Within DFT-r2SCAN, the (112̄0) surface plane of rhombohedral ruthenium thallium fluoride (RuTlF₆) (R3̄m, No. 166) (slab thickness = 3.9 Å) is found to have a largest on-site spin moment of 1.831 μ_B.
When bulk BaCrO4 (Pnma) is measured, the band gap is 2.6 eV. The (110) surface of BaCrO4 (I41/amd) (5.6 Å film) was studied in HSE12, where its calculated bandgap equals 4.82 eV.
A neutral vacant O site in trigonal SrNiTeO₆ (P312, No. 149) (27 atoms per supercell) was studied in mTASK, where its calculated HOMO-LUMO energy gap ΔEHL equals 0.371 eV.
trigonal intermetallic FeCo₃Ni₈ (P3̄1m, No. 162) was studied in MEAM (force field), where its elastic stiffness constant C44 equals 78.39 GPa, its VRH Poisson's ratio equals 0.305, its longitudinal sound velocity vl (polycrystalline) equals 6.051 km s⁻¹, its shear sound speed (polycrystalline) equals 3.204 km s⁻¹ and its θD from the mean sound velocity equals 478.1 K.
Within DFT-r2SCAN, a neutral Pd-on-Cu antisite (site 1 of 4) in Sc3PdCu8 (P3m1) (36-atom cell) is found to have a density of states within about 0.4 eV of the Fermi energy of 0.571 states/eV per atom.
Within DFT-HSE06, Cu substituting for Au in La3Au2Ag3 (P31m) (1 in 6) is found to have a density of states within about 0.4 eV of the Fermi energy of 0.619 states/eV per atom.
Within rVV10, a 2D slab of monoclinic zirconium platinum selenide (ZrPtSe₄) (C2/m, No. 12) (1L) is found to have a formation energy per atom of -0.70 eV atom⁻¹.
Within DFT-PBEsol, monoclinic intermetallic TiTa₂W₂Mo₄ (100) (C2/m, No. 12) (slab thickness = 19.2 Å) is found to have an E_surf of 3.43 J m⁻².
Within DFT-r2SCAN, a neutral Pt-on-Sb antisite defect in cubic lithium magnesium platinum antimonide (LiMgPtSb) (F4̄3m, No. 216) (32 atoms per supercell) is found to have a density of states within about 0.4 eV of the Fermi energy of 0.190 states/eV per atom.
A Ge dopant on a Sb site (site 2 of 4) in triclinic GaAl₂PSb₂ (P1, No. 1) (sublattice concentration 1/8) was studied in DFT-r2SCAN, where its a-axis length equals 4.118 angstrom, its unit-cell edge length b equals 7.245 angstrom, its length of lattice vector c equals 11.06 angstrom, its average of the 4 shortest interatomic distances from the doping site equals 2.463 angstrom and its volume change per atom equals -2.104 %.
tetragonal hafnium zirconium niobium nitride (HfZr₂NbN₄) (P4/mmm, No. 123) was studied in r2SCAN+D3(BJ)-ATM, where its formation energy per atom equals -1.78 eV atom⁻¹.
A Se dopant on an As site in monoclinic InAl₃N₃As (Pm, No. 6) (sublattice concentration 1/4) was studied in DFT-r2SCAN, where its density of states within about 0.4 eV of the Fermi energy equals 0.099 states/eV per atom.
Within MACE-MPA-0 (machine-learned potential), the (010) surface of Ti3Mo2Pt (Cmmm) (13.2 Å film) is found to have an E_surf of 1.95 J m⁻².
A (010) surface slab of cobalt nickel arsenide (Co₂Ni₃As₂) (thickness ≈ 11 Å, indices referred to the ordered cell, Mn substituted for the outermost Co) was studied in DFT-r2SCAN (remark: doubtful), where its work function equals 3.80 eV.
A Bi dopant on a Te site (site 5 of 5) in trigonal Zr₄SnSe₅Te₅ (P3m1, No. 156) (sublattice concentration 1/15) was studied in DFT (LDA), where its density of states within about 0.4 eV of the Fermi energy equals 0.326 states/eV per atom.
Within SOGGA11, monoclinic strontium aluminum tin silicide (Sr₉Al₈SnSi₁₈) (C2/m, No. 12) (pair in the close arrangement) is found to have a density of states within about 0.4 eV of the Fermi energy of 0.221 states/eV per atom.
Within DFT-PBEsol, a neutral native F interstitial in cubic lithium thallium iron fluoride (LiTl₂FeF₆) (Fm3̄m, No. 225) (30 atoms per supercell) is found to have a total magnetization of the cell of 14 μ_B and a largest on-site spin moment of 3.978 μ_B.
Within DFT-PBEsol, a neutral Au-on-Pt antisite defect in orthorhombic intermetallic PtAu₄Ag (Cmmm, No. 65) (36 atoms per supercell) is found to have a density of states within about 0.4 eV of the Fermi energy of 0.299 states/eV per atom.
cubic intermetallic V₃Ru (110) (Fm3̄m, No. 225) (slab thickness = 6.3 Å) was studied in DFT-PBEsol, where its density of states within about 0.2 eV of the Fermi energy equals 1.283 states/eV per atom.
monoclinic ordered Mg₀.₅Cd₀.₂₅Zn₀.₂₅Te (Cm, No. 8) was studied in DFT-PBEsol, where its average nearest-neighbor distance around Cd (CN = 4) equals 2.800 angstrom and its average nearest-neighbor distance around Mg (CN = 4) equals 2.779 angstrom.
Al3In5O12 (Imm2) was studied in SevenNet-0 (machine-learned potential), where its θD from the mean sound velocity equals 387.3 K.
Neutral H at an interstitial site in cubic yttrium silver palladium oxide (YAgPd₆O₈) (Pm3̄, No. 200) (32-atom supercell, referenced to the pure elements) was studied in r2SCAN+D3(BJ), where its defect formation energy equals 0.63 eV.
orthorhombic lanthanum titanium boride (LaTi₂B₂) (Fmmm, No. 69) was studied in PBEsol+DMFT, where its maximum dynamically screened moment of a d shell in the paramagnetic state equals 0.175 μ_B, its largest unscreened (instantaneous) d-shell local moment equals 1.585 μ_B and its quasiparticle mass renormalisation equals 1.159.
A neutral vacant P site (site 2 of 4) in orthorhombic ordered In₀.₄Ga₀.₆P₀.₈As₀.₂ (Imm2, No. 44) (30-atom supercell, referenced to the pure elements) was studied in DFT-PBEsol, where its defect formation energy equals 2.17 eV.